Computed values

cubic CaAuBi (space group F-43m, cubic) by r²SCAN => density 8.99 g/cm³, energy above competing phases -102 meV/atom, cohesive energy 3.41 eV/atom, states at Fermi level 0.09 per eV per atom
hexagonal LuPtAs (space group P63/mmc, hexagonal) by r²SCAN => density 12.78 g/cm³, energy above competing phases 54 meV/atom, cohesive energy 5.56 eV/atom, states at Fermi level 0.20 per eV per atom
cubic LaRh4Sn12 (space group Im-3, cubic) by LDA => density 8.30 g/cm³, states at Fermi level 0.58 per eV per atom
LaPdGe3 (space group I4mm) by r²SCAN => density 7.58 g/cm³, cohesive energy 4.64 eV/atom, states at Fermi level 0.232 per eV per atom